DFT (r2SCAN) gives Ni5SnP in P4/mmm, tetragonal a product of resistivity and electron mean free path along the least favourable axis of 12.4 ×10⁻¹⁶ Ω m².